First-principles data

With PBEsol, we obtain for Pd1 Pt3 Zn4 (space group Pmm2) (+0.75% biaxial strain in the (001) plane) a V/N of 14.2 Å³/atom.

With MACE-MPA-0 (machine-learned potential), we obtain for Ca2CrO4 (space group I4/mmm) (+1.5% biaxial strain in the (001) plane) a V/N of 12.4 Å³/atom.

Calculations on Ag8 K1 Y1 (space group C2/m) (-1.5% biaxial strain in the (001) plane) with PBE yield a V/N of 22.8 Å³/atom.

With PBEsol, we obtain for Al2 Ga1 In2 P5 (space group R3m) a V/N of 22.3 Å³/atom.